Computed values

We ran r²SCAN on Zn₂SSe [P3m1] (1 GPa) and found that its volumetric change is -1.359 %.
We ran PBEsol on KSmSe₂ [R3̄m] (0.5 GPa) and found that its volumetric change is -1.443 %.
We ran r²SCAN on NaSrInF₆ [P312] (2.5 GPa) and found that its volumetric change is -4.321 %.
When BeCN2 [I-42d] (at 3 GPa) is calculated with r²SCAN, the volumetric change is -3.184 %.